With PBEsol, we obtain for Ni2B (space group I4/mcm) (under an applied pressure of 6 GPa) a mean density of states in a window of roughly ±0.2 eV centred on EF of 0.594 states/eV per atom.

Calculations on V2GaC (space group R3m) with r2SCAN yield a mean density of states in a window of roughly ±0.2 eV centred on EF of 0.527 states/eV per atom and a mean carrier speed at the Fermi energy of 3.273 10⁵ m/s.

With OFR2, we obtain for VCu (space group Pm-3m) a mean density of states in a window of roughly ±0.2 eV centred on EF of 0.876 states/eV per atom and a mean carrier speed at the Fermi energy of 2.098 10⁵ m/s.

Calculations on Pt3Ni2Au (space group P4/mmm) with AM05 yield a mean density of states in a window of roughly ±0.2 eV centred on EF of 1.306 states/eV per atom, a degree of spin polarisation around EF of -39.23 % and a highest spin magnetic moment among all atomic sites of 0.689 Bohr magnetons.